PBE gives Cu₂MnIn in Fm3̄m a cell parameter a of 6.206 Å. As measured, it has a = 6.206 Å (L21, 298 K).